rev-vdW-DF2 gives MoCl5 adsorbed on Mo(321) precovered with 10.8 O per nm² (1.11 nm² cell) (remark: the layer rearranges into a higher form than its reference, and a lower one may exist; an adsorbed state may be short-lived; it may split as it lands) a shortest bond from adsorbate Mo to surface Mo of 2.52 Å, a shortest bond from adsorbate Cl to surface Mo of 2.41 Å and a longest Mo-Cl bond length within the adsorbate of 2.75 Å.